Simulation summary

At the WC level, the (110) facet of Y5ScAl4 (No. 123) (10.1 Å film) shows a calculated VBM–CBM gap of 0.00 eV.
At the PBEsol level, the point defect Ga_Co (next to 7 Co, 6 Ge and 1 Ni) in Co5Ni2Ge4 (No. 156) (1 in 15) shows a substitutional energy of 0.34 eV.
According to PBEsol, the (0001) facet of SmOF (No. 166) (6.4 Å film) has a γ_surf of 1.03 J/m2.
According to HSE06, the neutral point defect V_O (site 2 of 4) in Sr3Zr2RuO9 (No. 123) (30-atom cell) has a net μ_spin per cell of 2 Bohr magnetons and a largest single-site spin moment (m_max) of 0.690 Bohr magnetons.